Computed values

CsCl-type SrTe by PET-MAD-S 1.6 (machine-learned potential) => relative energy (rocksalt phase = 0) 268.7 meV per atom